monoclinic Cs2RbK3F6 (C2/m, No. 12) | r2SCAN + spin-orbit coupling | VB spin splitting: 0.00 meV | valence-band spin-splitting constant: 0.00 eV Å | SOC-induced conduction-band spin splitting: 0.00 meV | coefficient α of the linear-in-k spin splitting in the conduction band: 0.00 eV Å
hexagonal FrMgBr3 (P63/mmc, No. 194) | r2SCAN + spin-orbit coupling | VB spin splitting: 0.00 meV | valence-band spin-splitting constant: 0.00 eV Å | SOC-induced conduction-band spin splitting: 0.00 meV | coefficient α of the linear-in-k spin splitting in the conduction band: 0.00 eV Å